DFT results

## Sr<sub>4</sub>SSe<sub>3</sub> (P2/c), point defect Sb<sub>Se</sub> (site 3 of 3), substituted fraction x = 1/12
GAM results
total magnetization of the cell: 1 Bohr magnetons
maximum local spin moment: 0.265 Bohr magnetons

## ScV4Al8 (I4/mmm)
DFT-HSE06 results
DOS near E<sub>F</sub> (about ±0.4 eV): 0.362 states/eV per atom

## MgAu<sub>2</sub>Ga (P6<sub>3</sub>/mmc)
DFT (LDA) results
remark: doubtful: it includes the strain energy of another functional's geometry
ΔH<sub>f</sub>: -0.4 eV per atom

## B2 PdIn, point defect Sn<sub>Pd</sub>, substituted fraction x = 1/16
DFT-r2SCAN results
DOS near E<sub>F</sub> (about ±0.4 eV): 0.314 states/eV per atom